Computed values

Ge (Fd-3m) with Zn on 1.56% of the Ge sites (6.8×10²⁰ cm⁻³) (periodic array of neutral dopants, at the undoped r2SCAN lattice, no spin-orbit coupling, conduction band edge taken at L) was studied in HSE06 on r2SCAN geometries (remark: not checked against measurements; the Fermi level is uncertain), where its E$_V$ − E$_F$ equals 0.455 eV and its E$_{CBM}$ − E$_F$ equals 1.028 eV.
Within HISS + transition-state theory with a kT/h prefactor, a near-interface Si-O bond in amorphous SiO$_2$/β-Ga$_2$O$_3$($\bar{2}$01) (1.7 Å into the amorphous SiO2 from interface 1, total charge 0, reaction: Si-O + H2O → Si-OH + H-O) (remark: one path at one site in one model; the bonds that change differ from those named; not checked against measurements) is found to have a zero-point-corrected log10 of the reverse reaction rate in s⁻¹ at 125 °C of -2.3 and a zero-point-corrected log10 of the reverse reaction rate in s⁻¹ at 400 °C of 4.1.
Dissolved Li in TiSi in Pnma (rich limits set by the pure elements or spontaneous vacancies, ignoring other compounds) was studied in optB86b-vdW on r2SCAN geometries (remark: the same calculation in r2SCAN missed its lab check), where its equilibrium E$_a$ for Si-vacancy-assisted diffusion from the ground-state site, Ti-rich equals 3.59 eV and its Q (V_Si mechanism, equilibrium, Si-rich, from the most stable site) equals 6.81 eV.
A C atom (in C2H5Zn; bonded to 2 H, C and Zn) of reacted ZnEt2 (split into C2H5Zn (on Cu and O) and C2H5O (with O from the slab, with no bond to the surface)) on bare Cu2O(111) (coverage 0.81 per nm²) was studied in r2SCAN ΔSCF on r2SCAN+rVV10 geometries (remark: not checked against measurements; another termination may be more stable; the surface is metastable, as it has a lower form; includes a rearrangement of the slab; other products may be lower), where its core-level C 1s binding-energy shift relative to C bonded to 2 H, C and Zn in gaseous ZnEt2 equals -0.21 eV, its initial-state C 1s shift relative to C bonded to 2 H, C and Zn in diethylzinc vapour equals 1.38 eV and its final-state (screening) part of the C 1s shift (relative to C bonded to 2 H, C and Zn in gaseous ZnEt2) equals -1.59 eV.
Within r2SCAN meta-GGA, a Ga atom (bonded to 5 O; 3.52 Å from the defect) at an O vacancy (charge 0; the missing O was bonded to 3 Ga; nearest metals Ga at 1.7 Å, Ga at 2.2 Å, Ga at 2.2 Å, Ga at 3.4 Å and Ga at 3.5 Å) in amorphous In-Ga-O with In:Ga = 1:5 (remark: such values missed their lab check; a learned potential made the glass; includes a lasting rearrangement of the glass) is found to have a ⁷¹Ga quadrupolar coupling constant C_Q of 12.5 MHz and a η$_Q$ of 0.75.
Within r2SCAN molecular dynamics, the recoil ejection of F from the surface of initially clean Ge(100)-p(2×2) (asymmetric dimers) with 15.6 F/nm² added (kick along the outward normal to the F atom, which has 1 F-Ge bond to the surface and is outermost, 1.28 nm² cell at 0 K, one trajectory after a recoil of 6.694 eV) is found to have an instantaneous E$_k$ of F in the surface-normal direction at 6.74 fs of 5.45 eV, an instantaneous E$_k$ of F in the surface-normal direction at 14.52 fs of 3.64 eV, an instantaneous E$_k$ of F in the surface-normal direction at 23.94 fs of 2.28 eV, an instantaneous E$_k$ of F in the surface-normal direction at 35.11 fs of 1.55 eV, an instantaneous E$_k$ of F in the surface-normal direction at 47.77 fs of 1.17 eV and an instantaneous E$_k$ of F in the surface-normal direction at 63.93 fs of 0.94 eV.
The etch step (*Si)2(*SiCl)SiCl + Cl2(g) → (*Si)2SiCl2 + *SiCl2 (Cl2 breaking the Si-Si dimer bond; biaxially strained by +2%) on dimerized Si(100)-(2×1) with one terminal Si-Cl bond per dimer atom (1.23 nm² cell) was studied in r2SCAN+rVV10 (remark: a state is metallic, and so sensitive to the k-mesh; its electronic state is in doubt), where its out-of-plane dipole change per cell at the transition state (relative to the surface before reaction, positive outwards) equals -0.27 e Å.
HBr adsorbed on bare tetragonal SrTiO3(001), TiO2-ended (coverage 0.83 per nm², reacted: split into Br (on Ti) and H (on O), 1 Br-H bond opened) was studied in r2SCAN+rVV10 (remark: not checked against measurements; the real surface's reconstruction is left out; other products may be lower), where its adsorption energy with surface reaction, referenced to the gas-phase molecule (exothermic negative) equals -1.97 eV.
Within r2SCAN on r2SCAN+rVV10 geometries, the adsorbed product of the step MoO2Cl2 → MoOCl2* + O* on pristine Ir(111) (coverage 0.98 per nm²) (remark: the product may have lower forms) is found to have a work function (WF) of the surface with the adsorbed species of 5.47 eV.
Interstitial chromium (Cr$_\text{i}$) diffusion in zinc blende InP (path: the lowest for long-range travel, charge +1) was studied in DFT (PBEsol) (remark: the same calculation in r2SCAN missed its lab check), where its ΔV$_m$ (> 0 if the migration barrier rises under compression) equals -0.5 Å³, its strain derivative of the migration barrier for biaxial strain in the (001) plane (tensile positive), minimum over orientations equals -4 meV/%, its strain derivative of the migration barrier for biaxial strain in the (001) plane (tensile positive), maximum over orientations equals 14 meV/%, its minimum strain derivative of the migration barrier over orientations, uniaxial stress along [110] (tensile strain positive) equals -4 meV/% and its upper limit over orientations of the slope of hopping barrier versus tensile strain, uniaxial loading along [110] equals 18 meV/%.
An O atom (bonded to 4 Ga at 1.90 to 2.25 Å) in amorphous Ga-Zn-O with Ga:Zn = 5:1 (defect-free, quenched sample 5) was studied in LAK on r2SCAN geometries (remark: such values missed their lab check; a learned potential made the glass; the sign means little, as η is near 1), where its ¹⁷O quadrupole coupling C_Q (eQV_zz/h) equals -3.18 MHz.
defect complex V_O + 2 H near the heterointerface of an amorphous HfO$_2$ film on amorphous SiO$_2$ (1.2 Å into the amorphous HfO2 from interface 1) was studied in HSE06 hybrid DFT (remark: one site in one model), where its net spin magnetic moment in charge state 0 equals 0.00 μ_B.
Within r2SCAN+rVV10, the etch step (*O)Si(OH)3 + H2O(g) + H2O(g) → *OH + H2O(g) + Si(OH)4(g) (H2O breaking the last Si-O back bond, with a second H2O as the proton's relay; once the site has reacted with 2 H2O) on α-quartz SiO$_2$(10$\bar{1}$0) at 7.6 vicinal silanol groups/nm² (1.31 nm² cell) (remark: not checked against measurements; other bonds change too) is found to have an overall reaction energy (isolated reactants to isolated products) of 0.96 eV and an energy of the adsorbed products relative to the separated reactants of -0.97 eV.
Within rev-vdW-DF2//r2SCAN+rVV10, the removal of one surface atom as CoCl2(g) on bare Co(0001) following chlorine adsorption, 9.5 × 10¹⁴ cm⁻² Cl added (0.63 nm² cell) (remark: not checked against measurements; an upper bound; its electronic state is in doubt) is found to have a ΔE$_{removal}$ at the most favorable site found, with any ligands drawn from the surface of 2.96 eV.
Substitutional tantalum on the ruthenium site in RuTi in Pm$\bar{3}$m (rich limits set by the pure elements or spontaneous vacancies, ignoring other compounds) was studied in optB86b-vdW on r2SCAN geometries (remark: not checked against measurements), where its heat of solution of bulk tantalum at the Ru-rich limit equals 1.70 eV and its heat of solution of bulk tantalum at the Ti-rich limit equals 0.17 eV.
Within LAK on r2SCAN geometries, an O atom (bonded to 3 In and 1 Zn; 2.63 Å from the defect) at an O vacancy holding two H (charge 0; as two H on metals; the missing O was bonded to 1 In, 1 Ga and 2 Zn; nearest metals In at 2.1 Å, Zn at 2.1 Å, Zn at 2.1 Å, Ga at 2.5 Å and Zn at 3.4 Å) in a-InGaZnO (In:Ga:Zn = 1:1:2) (remark: such values missed their lab check; a learned potential made the glass) is found to have a ¹⁷O quadrupole coupling C_Q (eQV_zz/h) of 1.45 MHz.
Within PBE0-D3(BJ)/SMD//B3LYP-D4, the aqueous cleavage of the Si-Ge bond of SiH2(OH)-Ge(SiH3)3 (a cluster model of SiGe) by F⁻ (3 further explicit waters, etchant at 1 mol/L, associative path) (remark: this method missed its lab check; ωB97M-V's barriers for Ge and SiGe are far above those from measured etch rates) is found to have a ΔG‡ at 25 °C (maximum rise in G from the reactants or any prior minimum) of 39.2 kJ/mol and a log10(k$_{Eyring}$/s⁻¹) per bond at 25 °C with 1 mol/L etchant of 5.9.
Within r2SCAN+rVV10//rev-vdW-DF2, the reaction Sc(N(CH3)2)2* → Sc(CH3NCH2)(N(CH3)2)* + H* on Sc/Si-terminated ScSi(010) (axes c < a < b) (remark: this method puts whole depositions too far uphill) is found to have an energy change of the surface reaction, each species adsorbed on its own of -0.50 eV.
a near-interface Ge vacancy in pseudomorphic Ge on Si(001) (2.2 Å into the Ge from interface 1, at a site bonded to 4 Ge) was studied in HSE06 hybrid DFT (remark: one site in one model), where its net spin magnetic moment in charge state 0 equals 0.00 μ_B and its shortest distance between Ge atoms on opposite sides of the vacancy, charge state 0 equals 2.82 angstrom.
Within r2SCAN molecular dynamics, one impact of a neutral 50 eV Ar atom on bare Cu(111) surface (incident at 30° from the normal, on a line that passes 0.53 Å from Cu at the top and 1.92 Å from Cu at the top, slab at 0 K, depths below the host's highest atom, negative above it) (remark: one trajectory, not a mean) is found to have a total kinetic energy of the slab atoms after 149.7 fs of 10.11 eV and a total kinetic energy of the slab atoms after 526.4 fs of 5.09 eV.
gaseous BeH2 (name: beryllium dihydride) was studied in binary-encounter-Bethe (BEB) theory on G0W0 levels//ωB97X-D3(BJ) (remark: not checked against measurements), where its electron impact energy at maximum σ$_{ion}$ equals 56 eV.
Within r2SCAN with a full core hole, an O atom (neighbours Ga at 1.85 Å (which has 4 O), In at 2.01 Å (5 O), In at 2.09 Å (5 O)) in a-InGaZnO (In:Ga:Zn = 1:2:1) (defect-free, quenched sample 5, 1 eV broadening, energy scale calibrated to ZnO's measured peak) (remark: not checked against measurements; a learned potential made the glass) is found to have an O K-edge XANES peak height (absolute cross section, peak 1 of 4) of 0.88 Mb, a σ$_{abs}$ at O K-edge peak 2 of 4 of 0.90 Mb, an absolute height of the 3rd of 4 oxygen K-edge absorption peaks of 0.59 Mb and an absolute height of the 4th of 4 oxygen K-edge XAS peaks of 0.42 Mb.
Within RPBE//rev-vdW-DF2, adsorbed AlH(CH$_3$) on NiAl(110) (mixed Al/Ni termination, CH$_2$CHCH$_2$ precoverage 3.2 nm⁻²) (0.94 nm² cell) (remark: the same calculation in rev-vdW-DF2 missed its lab check on clean surfaces) is found to have a formation energy with respect to solid Al and gas-phase CH$_4$ of 0.02 eV and an adsorption energy penalty vs. the clean surface (positive = weaker binding) of 0.13 eV.
Within binary-encounter-Bethe (BEB) theory on G0W0 levels//ωB97X-D3(BJ), gaseous Ir(acac)(chd) (name: (acetylacetonato)(1,3-cyclohexadiene)iridium) (remark: not checked against measurements) is found to have a total electron-impact ionization cross section at the peak of 40.8 Å² and an electron impact energy at maximum σ$_{ion}$ of 73 eV.